First-principles data

[r2SCAN] Sc-substituted β-Ga2O3 (C2/m, Sc on Ga sites, Sc/(Sc+Ga) = 4.17 at.%, 1.6×10²¹ cm⁻³), periodic array of neutral dopants, site beside 6 O, at the undoped r2SCAN lattice, site symmetry m (remark: not checked against measurements): average Sc nearest-neighbor distance = 2.089 angstrom, d_min(Sc–NN) = 2.020 angstrom, max. Sc NN distance = 2.169 angstrom, displacement Δr of Sc relative to the host lattice site = 0.06 angstrom, average first-nearest-neighbor (1NN) distance at the host site prior to substitution = 1.998 angstrom, mean lattice strain Δa/a on cell relaxation = 0.335 %